{"compound": "AlN", "space_group": "F-43m", "method": "HSE06", "computed electronic band gap [eV]": 4.58, "experiment": "band gap 5.4 eV (zincblende, 0 K)"}
{"compound": "ordered Ba0.25Sr0.75HAs", "space_group": "Imm2", "method": "SCAN", "computed electronic band gap [eV]": 1.24}